First-principles data

| Compound | System | Theory | Remark | Result |
|---|---|---|---|---|
| AlN(10-10) slab with a single H adsorbed on every top-layer N and a single NH2 on every top-layer Al | band of the rock of CH3 bonded to C (mixed with the rock of CH2 bonded to C and N; the lower in wavenumber of 2 such; 2 modes per cell) at the reacting site after the step N-H* + Hf(NEtMe)4 → N-Hf(NEtMe)3* + HNEtMe, A_cell = 0.9 nm² | PBEsol | not checked against measurements; the product may have lower forms | integrated IR absorption intensity per cell, polarised along the surface normal 1.3 km/mol |
| Q³ α-cristobalite SiO2(101) surface (4.9 SiOH nm⁻²) | band of the O-H stretch of hydrogen-bonded OH bonded to Hf and Si (one mode per cell) at the reacting site before the step O-HfCl3* + iPrOH → O-HfCl2(OiPr)* + HCl (earlier: HfCl4 binds at O-H and loses Cl as HCl), A_cell = 1.6 nm² | PBEsol | not checked against measurements; rough, from few k-points | infrared band strength per cell, summed over the two in-plane axes 920 km/mol |
| amorphous InGaZnO4 with a surface OH density of 6.9 nm⁻² | band of the O-H stretch of hydrogen-bonded OH bonded to Si (one mode per cell) at the reacting site after the step O-SiH3* + H2O → O-SiH2(OH)* + H2 (earlier: SiH3(NiPr2) binds at O-H and loses NiPr2 as HNiPr2), A_cell = 1.2 nm² | PBEsol | not checked against measurements; one small patch, and a learned potential made the glass; the product may have lower forms; rough, from few k-points | infrared band strength per cell, summed over the two in-plane axes 3000 km/mol |
| hydroxylated m-HfO2(-111) (2.3 terminal OH and 2.3 μ-OH per nm²) | band of the twist of CH2 bonded to C and Si (mixed with the rock of CH3 bonded to C; the higher in wavenumber of 2 such; one mode per cell) at the reacting site after the step O-H* + Si(nPr)Cl3 → O-Si(nPr)Cl2* + HCl, A_cell = 1.3 nm² | r²SCAN+rVV10 | not checked against measurements; the product may have lower forms | integrated IR absorption intensity per cell, polarised along the surface normal 0.0 km/mol |
| adsorbate-free Ir(111) | band of the skeletal bend at C bonded to three Ir and O (mixed with the antisymmetric Ir-C stretch of C bonded to three Ir and O; skeletal bend at Ir bonded to C and 9 Ir; one mode per cell) at the reacting site after the step CoCp(CO)2 → Co(C5H5)(CO)* + CO*, A_cell = 1.0 nm² | rev-vdW-DF2 | not checked against measurements; the product may have lower forms | integrated IR absorption intensity per cell, polarised along the surface normal 0.1 km/mol |
| (1-102)-oriented α-Al2O3 with a hydroxylated surface (4.1 terminal and 4.1 bridging OH sites/nm²) | band of the bend of OH bonded to three Al (the 3rd highest in wavenumber of 4 such; one mode per cell) at the reacting site after the step O-H* + HfCl4 → O-HfCl3* + HCl, A_cell = 1.2 nm² | rev-vdW-DF2 | not checked against measurements; the product may have lower forms | integrated IR absorption intensity per cell, polarised along the surface normal 0.6 km/mol |
| otherwise hydrogen-terminated Si(111) surface | band of the antisymmetric Si-Cl stretch of Cl bonded to Si (one mode per cell) at the reacting site after the step SiHCl3(g) → SiHCl2* + Cl* (at two neighbouring top atoms (bare Si and bare Si)), A_cell = 1.2 nm² | PBEsol | not checked against measurements; the product may have lower forms | integrated IR absorption intensity per cell, polarised along the surface normal 1.2 km/mol |
| adsorbate-free Ru(0001) | band of the antisymmetric stretch of H bonded to Ru and Si (mixed with the symmetric stretch of H bonded to Ru and Si; bend of SiH bonded to three Ru; one mode per cell) at the reacting site before the step Cl* + SiH3* → SiH3Cl (earlier: SiH3Cl dissociates at its bond to Cl), A_cell = 1.0 nm² | PBEsol | not checked against measurements | integrated IR absorption intensity per cell, polarised along the surface normal 0.9 km/mol |
| hydroxylated m-ZrO2(-111) with 4.5 bridging OH/nm² | band of the bend of OH bonded to Hf and two Zr (the higher in wavenumber of 2 such; one mode per cell) at the reacting site after the step O-H* + O-HfCl3* → (O)2HfCl2* + HCl (earlier: HfCl4 binds at O-H and loses Cl as HCl), A_cell = 1.3 nm² | PBEsol | not checked against measurements; the product may have lower forms | integrated IR absorption intensity per cell, polarised along the surface normal 57 km/mol |
| β-Si3N4(0001) with 6.0 NH2 and 6.0 NH per nm² | band of the antisymmetric N-H stretch of weakly hydrogen-bonded NH2 bonded to Si (one mode per cell) at the reacting site after the step N-H* + RuCp2 → N-Ru(C5H5)* + CpH, 1.5 nm² cell | PBEsol | not checked against measurements; the product may have lower forms | integrated IR absorption intensity per cell, polarised along the surface normal 21 km/mol |
| 2×1-reconstructed (100) face of germanium with one hydrogen atom chemisorbed on every dimer atom | band of the C-C stretch of CH3 bonded to C (mixed with the rock of CH3 bonded to C; one mode per cell) at the reacting site after the step Ge-H* + Hf(NEtMe)4 → Ge-NEtMe* + HfH(NEtMe)3, A_cell = 1.3 nm² | PBEsol | not checked against measurements; the product may have lower forms | integrated IR absorption intensity per cell, polarised along the surface normal 0.0 km/mol |
| bare Mo(110) | band of the scissor of CH2 bonded to C and S (one mode per cell) at the reacting site after the step EtSH → SEt* + H* (EtSH dissociates at a bond to H), 1.1 nm² cell | r²SCAN+rVV10 | not checked against measurements; the product may have lower forms | integrated IR absorption intensity per cell, polarised along the surface normal 0.5 km/mol |